Task: estimate the PBE result for lithium tantalum niobium oxide (Li2TaNbO6) in R3, No. 146 (remark: doubtful: it includes the strain energy of another functional's geometry).
Answer: formation energy -2.6 eV/atom

Task: estimate the PET-OMat-S (machine-learned potential) result for bismuth sulfide (Bi2S) in P-3m1, No. 164 (remark: doubtful: it includes the strain energy of another functional's geometry).
Answer: formation energy -0.1 eV/atom

Q: What does PBE+U give for GdGa2Al intermetallic in R-3m, No. 166?
A: The formation energy is -0.5 eV/atom.

Q: What does MACE-MPA-0 (machine-learned potential) give for molybdenum nitride (Mo4N3) in I4/mmm, No. 139?
A: The formation energy is -0.3 eV/atom.

Task: estimate the TPSS result for GaInPAs in P3m1, No. 156.
Answer: formation energy -0.2 eV/atom

Task: estimate the PET-OMat-S (machine-learned potential) result for NiCuSn3 intermetallic in P3m1, No. 156.
Answer: formation energy 0.0 eV/atom

Q: What does PBE give for Pt3CoGe2Si2 in Pm, No. 6?
A: The formation energy is -0.5 eV/atom.

Q: What does PBEsol give for Sn2SiGeSe8 in Pmmm, No. 47?
A: The formation energy is -0.1 eV/atom.